Simulation summary

When Mn4LaSr3O12 (Pmm2) is calculated with r2SCAN+U, the orbital-resolved DOS at EF for Sr 4d (eV⁻¹ per Sr atom) is 0.001, the orbital-resolved DOS at EF for La 5d (eV⁻¹ per La atom) is 0.002, the orbital-resolved DOS at EF for La 4f (eV⁻¹ per La atom) is 0.001, the orbital-resolved DOS at EF for Mn 3d (eV⁻¹ per Mn atom) is 0.31 and the orbital-resolved DOS at EF for O 2p (eV⁻¹ per O atom) is 0.045. We ran r2SCAN on NbV5Rh2 (P-4m2) and found that its orbital-resolved DOS at EF for Nb 4d (eV⁻¹ per Nb atom) is 0.36, its orbital-resolved DOS at EF for V 3d (eV⁻¹ per V atom) is 0.62 and its orbital-resolved DOS at EF for Rh 4d (eV⁻¹ per Rh atom) is 0.27. We ran r2SCAN on Sc2YAs (Cmcm) and found that its orbital-resolved DOS at EF for Y 4d (eV⁻¹ per Y atom) is 0.64, its orbital-resolved DOS at EF for Sc 3d (eV⁻¹ per Sc atom) is 1.02, its orbital-resolved DOS at EF for As 4s (eV⁻¹ per As atom) is 0.008 and its orbital-resolved DOS at EF for As 4p (eV⁻¹ per As atom) is 0.076. We ran r2SCAN on GaSc2C (C2/c) and found that its orbital-resolved DOS at EF for Sc 3d (eV⁻¹ per Sc atom) is 0.44, its orbital-resolved DOS at EF for Ga 4s (eV⁻¹ per Ga atom) is 0.044, its orbital-resolved DOS at EF for Ga 4p (eV⁻¹ per Ga atom) is 0.94 and its orbital-resolved DOS at EF for C 2p (eV⁻¹ per C atom) is 0.069. When Ga2Au4AgLa (R-3m) is calculated with r2SCAN, the orbital-resolved DOS at EF for La 5d (eV⁻¹ per La atom) is 0.46, the orbital-resolved DOS at EF for La 4f (eV⁻¹ per La atom) is 0.077, the orbital-resolved DOS at EF for Ag 4d (eV⁻¹ per Ag atom) is 0.038, the orbital-resolved DOS at EF for Au 5d (eV⁻¹ per Au atom) is 0.075, the orbital-resolved DOS at EF for Ga 4s (eV⁻¹ per Ga atom) is 0.095 and the orbital-resolved DOS at EF for Ga 4p (eV⁻¹ per Ga atom) is 0.45. We ran r2SCAN on SnTi3C (Cmcm) and found that its orbital-resolved DOS at EF for Ti 3d (eV⁻¹ per Ti atom) is 0.80, its orbital-resolved DOS at EF for Sn 5s (eV⁻¹ per Sn atom) is 0.009, its orbital-resolved DOS at EF for Sn 5p (eV⁻¹ per Sn atom) is 0.11 and its orbital-resolved DOS at EF for C 2p (eV⁻¹ per C atom) is 0.040. We ran r2SCAN on TiSmGe (I4/mmm) and found that its orbital-resolved DOS at EF for Sm 5d (eV⁻¹ per Sm atom) is 0.41, its orbital-resolved DOS at EF for Ti 3d (eV⁻¹ per Ti atom) is 0.63, its orbital-resolved DOS at EF for Ge 4s (eV⁻¹ per Ge atom) is 0.003 and its orbital-resolved DOS at EF for Ge 4p (eV⁻¹ per Ge atom) is 0.079. We ran r2SCAN on InAgZr6 (Pm-3) and found that its orbital-resolved DOS at EF for Zr 4d (eV⁻¹ per Zr atom) is 1.07, its orbital-resolved DOS at EF for Ag 4d (eV⁻¹ per Ag atom) is 0.065, its orbital-resolved DOS at EF for In 5s (eV⁻¹ per In atom) is 0.030 and its orbital-resolved DOS at EF for In 5p (eV⁻¹ per In atom) is 0.17.